* h-BN (P63/mmc), C on B's site next to C on N's site, at the measured lattice, charge +1, spin 1/2, about C2v symmetry: DD-PBE0 on HSE06 geometries total spin population on the B atoms 0.03 electrons, total spin population on the C atoms 0.57 electrons, total spin population on the N atoms 0.40 electrons
* HfSiO4 (I41/amd), B on Si's site next to F on O's site, charge -1, spin 1/2, about Cs symmetry: DD-PBE0 on HSE06 geometries (remark: this charge is never the stable one) total spin population on the B atoms 0.41 electrons, total spin population on the F atoms 0.00 electrons, total spin population on the Hf atoms 0.10 electrons, total spin population on the O atoms 0.33 electrons, total spin population on the Si atoms 0.16 electrons